First-principles data

Ge2PbSi (11-20) surface (space group R3m), 6.3 Å film by DFT (PBEsol) => E_surf 0.7 J m-2
Pt4Ru (110) surface (space group I4/mmm), 7.8 Å film by DFT (PBE) => computed bandgap energy 0.0 eV
ordered Mg0.25Cd0.75O (space group Pm-3m) by MACE-MPA-0 (machine-learned potential) (remark: doubtful: the cell and its end members may not have kept one structure) => ΔH_mix relative to MgO (Fm-3m) and CdO (Fm-3m) 85.46 meV per atom
F6KRbZr (space group P-3m1) by PET-MAD-S 1.6 (machine-learned potential) => bulk modulus B 30 GPa
ordered TiSi0.5Ge0.5 (space group C2/m) by r2SCAN+rVV10 (remark: doubtful) => Fermi-surface average of v_F 3.527 10⁵ m/s
Cr3LiO8 (space group Pnnm), substitutional Be on the Li site, 1 in 4 by DFT (PBEsol) (remark: not the ground state; doubtful: the moment doesn't fit the electron count, so bands are partly filled on this k-mesh) => M_tot per cell 12.88 μ_B, maximum local spin moment 2.082 μ_B
sodium thiophosphate, (001)-oriented film, about 14 Å thick (on the ordered crystal's own axes), with Te for the outermost S by DFT (PBE) => IP 5.5 eV
As2Ba2Cd (100) surface (space group Cmc21), 9.1 Å film by HSE06@PBE => IP 3.8 eV
OsRuAs4 (space group P2/m), (110) surface, 5.3 Å film by MACE-MPA-0 (machine-learned potential) => E_surf 1.0 J m-2
As2CoNiSr (100) surface (space group I-4m2), 4.0 Å film by DFT (PBE) => workfunction 4.5 eV
Ag4CoCu8Ni3 (space group P3m1) by DFT (r2SCAN) => magnetic moment 0.2 Bohr magnetons per atom
AsFPt (space group P3m1), two-dimensional crystal, 2 layers by HSE06@PBE => computed smallest direct gap 1.373 eV
ordered NbWS0.5Se3.5 (space group Pm) by r2SCAN+D3(BJ) => formation energy per atom -0.8 eV per atom
BiSbSe2Te (space group R3m), two-dimensional crystal, 3 layers by r2SCAN+D4 (remark: doubtful) => IP 5.3 eV
Au4IN (space group I-4m2) by DFT (r2SCAN) => V/N 20 Å3/atom
CGe4Si4Sn (space group Cm), neutral Si-on-Ge antisite (site 2 of 4), 30-atom cell by GFN1-xTB (tight binding) => electronic density of states near the Fermi level (within about 0.4 eV) 0.100 states/eV per atom
CoGePdSi (001) surface (space group P21), 9.4 Å film by DFT (PBE) => workfunction 4.6 eV
Pb7S6Se (space group R-3m) by WC (remark: doubtful: it includes the strain energy of another functional's geometry) => formation energy per atom -0.6 eV per atom
Cd3ZnTe4 (space group Cm), (010) surface, 4.5 Å film by DFT (r2SCAN) (remark: doubtful: it includes the strain energy of another functional's geometry) => E_surf 0.2 J m-2
O4VW (100) surface (space group Cmmm), 13.3 Å film by DFT (PBE) => E_surf 0.8 J m-2
full-Heusler AlCo2Fe, neutral Fe-on-Al antisite, 32-atom cell by DFT (PBEsol) (remark: doubtful: the average over energy may be far from the value at the Fermi level itself, and can even change the other way) => degree of spin polarisation around E_F -12.08 %
CoCu (space group R-3m) by DFT (PBE) => electronic density of states near the Fermi level (within about 0.2 eV) 0.915 states/eV per atom, Fermi-surface average of v_F 3.599 10⁵ m/s, degree of spin polarisation around E_F -63.00 %, maximum local spin moment 1.637 μ_B
Mo2Nb2W3 (space group Fmm2) by MACE-MPA-0 (machine-learned potential) => Hill shear modulus 97.96 GPa, E_VRH 264.0 GPa, Poisson's ratio from the Hill-averaged bulk and shear moduli 0.347
GaAlNAs (space group P3m1), (11-20) surface, 7.2 Å film by DFT (PBE) => computed bandgap energy 0.5 eV
ordered Sb2Se1.25S1.75 (space group Pm), neutral Se-site vacancy (site 3 of 5), 40-atom cell, from the pure elements by r2SCAN+D3(BJ) => formation energy 1.6 eV
InGaAl2P4 (space group Cm), (010) surface, 5.9 Å film by LAK (remark: doubtful: it includes the strain energy of another functional's geometry) => E_surf 1.0 J m-2
In2PAs (space group P3m1), (11-20) surface, 8.4 Å film by DFT (PBEsol) => IP 5.2 eV
AlO6ScY2 (space group R-3) by DFT (PBEsol) => CBM effective mass 0.84 mₑ
AlAs2Ga2P (space group I-4m2) by DFT (PBEsol) => formation energy per atom -0.4 eV per atom
CdGa2GeO8Zn2 (space group Cm) by DFT (PBE) => V/N 12 Å3/atom
Nb3Si8W (space group Immm), neutral Nb-site vacancy (site 1 of 2), 36-atom cell by RPBE => electronic density of states near the Fermi level (within about 0.4 eV) 0.375 states/eV per atom
Al4Li5 (space group C2/m), substitutional Pb on the Al site (next to 3 Al and 11 Li), 1 in 32 by DFT (r2SCAN) => substitutional energy -0.1 eV